Computed values

Compound, Space group, Theory, V/N [Å^3/atom]
Ca2CrRhO6, P21/c, r2SCAN+U, 11